First-principles data

1. AgZnF3 in P4/mbm: r²SCAN effective mass of conduction electrons within the a–b plane 0.46 m_e, electron effective mass along c 0.41 m_e